Q: What does r²SCAN+D3(BJ) give for Hf substituting for Mg in MgCu2SiS4 (Pmn21) (1 in 4)?
A: The substitution energy is 2.52 eV.